* Sn3AgY (space group #57): r2SCAN meta-GGA average Bader volume of Y 16.8 Å³, average Bader volume of Ag 20.8 Å³, average Bader volume of Sn 28.4 Å³